DFT results

low-density amorphous InGaZnO₄ (4.75 g/cm³), Ga atom (bonded to 4 O; 3.67 Å from the defect) at an O vacancy (charge 0; the missing O was bonded to 2 In and 1 Ga; nearest metals In at 1.5 Å, Ga at 1.9 Å, Zn at 3.0 Å, In at 3.1 Å and Ga at 3.4 Å) by DFT-r2SCAN (remark: not checked against measurements; a learned potential made the glass; includes a lasting rearrangement of the glass; with the core hole its sign may differ) => initial-state gallium 1s core-electron binding energy minus its mean value in the film without defects -0.11 eV, initial-state Ga 1s core-level shift (CLS) from the same atom's binding energy in the pristine structure -0.48 eV
monoclinic zirconia, defect pair of substitutional Nb on the Zr site and a H interstitial defect, charge 0, C1 symmetry, local vibrational mode: the highest of 3, mainly a stretch of Nb-H by RPBE at r2SCAN's lattice => ω_harm 1824 cm-1
the reaction cyclo[C(CCH3)CCHCHCH]* → cyclo[C(CCH2)CCHCHCH]* + H* on Al/Ni-terminated NiAl(110) by rev-vdW-DF2 (remark: not checked against measurements) => ΔE of reaction with adsorbates at infinite separation 0.04 eV
initially bare rutile TiO2(110), after adsorbing 5.2 HBr per nm², 1.15 nm² cell by rev-vdW-DF2//r2SCAN+rVV10 (remark: sensitive to the slab's thickness) => ΔE_vac vs. the unmodified surface (referenced to the potential deep in the slab) 0.10 eV